Calculated properties

According to DFT (LDA), a 2D sheet of Ga₆Te₃SeS₂ (remark: doubtful: it includes the strain energy of another functional's geometry) has an alloy formation energy referenced to the corresponding Ga₂TeSe and Ga₂TeS sheets of -2.107 meV/atom.